* yttrium aluminum oxide (YAlO3) (space group Imma, orthorhombic), Ti_Y, 1/8 substitution: DFT (PBE) net spin magnetic moment per cell 1 Bohr magnetons, max. atomic spin moment ms 0.891 Bohr magnetons
* InGa3S4 (space group P3m1), Br substituting for S (site 3 of 4), 1 in 16: r2SCAN meta-GGA net spin magnetic moment per cell 0.998 Bohr magnetons, max. atomic spin moment ms 0.067 Bohr magnetons
* Mo4Se5Te3 (space group P3m1), Sb substituting for Te (site 2 of 3), 1 in 9: PBE+D3(BJ) (remark: doubtful) net spin magnetic moment per cell 0.058 Bohr magnetons, max. atomic spin moment ms 0.007 Bohr magnetons
* Si (space group C2/m, monoclinic), neutral Vac_Si (site 2 of 4), 48-atom supercell: r2SCAN meta-GGA (remark: doubtful: the moment doesn't fit the electron count, so bands are partly filled on this k-mesh) net spin magnetic moment per cell 0.750 Bohr magnetons, max. atomic spin moment ms 0.228 Bohr magnetons
* cuprite Cu2O, neutral O_i, 24-atom supercell: r2SCAN meta-GGA net spin magnetic moment per cell 2 Bohr magnetons, max. atomic spin moment ms 0.399 Bohr magnetons
* cesium gold copper oxide (Cs2AuCuO2) (space group C2/m, monoclinic), Zn_Cu, 1/6 substitution: HSE06 hybrid DFT (remark: doubtful) net spin magnetic moment per cell 1 Bohr magnetons
* potassium copper antimonide (K5CuSb2) (space group R-3m, rhombohedral), Sn_Sb, at a (0001) biaxial strain of +1.2% (ordered structure's axes), site fraction 1/8: DFT-LDA net spin magnetic moment per cell 1 Bohr magnetons, max. atomic spin moment ms 0.494 Bohr magnetons
* VWS2Se2 (space group P3m1, trigonal), neutral Va_W, 24-atom supercell: HSEsol net spin magnetic moment per cell 2.668 Bohr magnetons, max. atomic spin moment ms 1.005 Bohr magnetons
* ZnMgSSe (space group P3m1, trigonal), Fe_Zn (site 3 of 4), Fe doping level: 8.33%: DFT (PBE) net spin magnetic moment per cell 4 Bohr magnetons, max. atomic spin moment ms 3.282 Bohr magnetons
* kalsilite (KAlSiO4) (space group P63), N substituting for O (2-fold site), 4.17% N: DFT (PBE) net spin magnetic moment per cell 1 Bohr magnetons, max. atomic spin moment ms 0.777 Bohr magnetons
* GeSi2N4 (space group Pm, monoclinic), C_N (site 2 of 8), 1/16 substitution: DFT (PBEsol) net spin magnetic moment per cell 1 Bohr magnetons, max. atomic spin moment ms 0.229 Bohr magnetons
* Ga3InSe2S2 (space group P3m1, trigonal), Si_Ga (next to 1 In and 3 Se), 1/12 substitution: DFT (PBE) (remark: doubtful) net spin magnetic moment per cell 0.399 Bohr magnetons, max. atomic spin moment ms 0.033 Bohr magnetons
* copper chromium oxide (CuCrO2) (space group C2/m, monoclinic), Sn_Cr, 1/8 substitution: DFT (PBEsol) (remark: doubtful: the moment doesn't fit the electron count, so bands are partly filled on this k-mesh) net spin magnetic moment per cell 3.446 Bohr magnetons, max. atomic spin moment ms 2.724 Bohr magnetons
* europium nickel arsenide (EuNi2As2) (space group I4/mmm, tetragonal), Cu_Ni, Cu doping level: 25%: DFT (PBE) net spin magnetic moment per cell 13.57 Bohr magnetons, max. atomic spin moment ms 6.486 Bohr magnetons
* WMoSe2Te2 (space group P3m1), Bi substituting for Se (site 1 of 4), 1 in 16: RPBE (remark: doubtful: the moment doesn't fit the electron count, so bands are partly filled on this k-mesh) net spin magnetic moment per cell 0.619 Bohr magnetons, max. atomic spin moment ms 0.157 Bohr magnetons
* gallium aluminum nitride (GaAlN2) (space group R-3m, rhombohedral), C_N, C doping level: 12.5%: DFT (PBE) (remark: doubtful) net spin magnetic moment per cell 0.261 Bohr magnetons, max. atomic spin moment ms 0.062 Bohr magnetons
* cesium mercury fluoride (CsHgF3) (space group P4/mmm, tetragonal), neutral H_i, 30-atom supercell at +2% (001) epitaxial strain: DFT (PBE) net spin magnetic moment per cell 1 Bohr magnetons
* tantalum oxide (Ta2O5) (space group Pbam, orthorhombic), As_O (site 1 of 3), 1/20 substitution: DFT (PBE) net spin magnetic moment per cell 1 Bohr magnetons, max. atomic spin moment ms 0.398 Bohr magnetons
* LuTaO4 (space group P2/c), Zr substituting for Ta, 1 in 4: DFT (PBE) net spin magnetic moment per cell 0.996 Bohr magnetons, max. atomic spin moment ms 0.124 Bohr magnetons
* Mg3S2Te (space group P3m1, trigonal), Sb_Mg (next to 1 S and 3 Te), 1/12 substitution: r2SCAN meta-GGA (remark: doubtful: the moment doesn't fit the electron count, so bands are partly filled on this k-mesh) net spin magnetic moment per cell 0.666 Bohr magnetons, max. atomic spin moment ms 0.199 Bohr magnetons
* MgZnO2 (space group R-3m), neutral Zn vacancy, 32-atom cell: r2SCAN+D4 net spin magnetic moment per cell 2 Bohr magnetons, max. atomic spin moment ms 0.288 Bohr magnetons
* zinc indium sulfide (ZnIn2S4) (space group I4_1/amd, tetragonal), Li_Zn, 1/4 substitution: DFT (PBE) (remark: doubtful: the moment doesn't fit the electron count, so bands are partly filled on this k-mesh) net spin magnetic moment per cell 0.875 Bohr magnetons, max. atomic spin moment ms 0.067 Bohr magnetons
* γ-SnF2 (space group P41212), In substituting for Sn, 12.5% In: DFT (PBEsol) net spin magnetic moment per cell 1 Bohr magnetons, max. atomic spin moment ms 0.430 Bohr magnetons
* Y2Sc3N5 (space group C2/m), neutral Sc vacancy (site 1 of 2), 30-atom cell: vdW-DF-cx (remark: doubtful: the moment doesn't fit the electron count, so bands are partly filled on this k-mesh) net spin magnetic moment per cell 1.117 Bohr magnetons, max. atomic spin moment ms 0.158 Bohr magnetons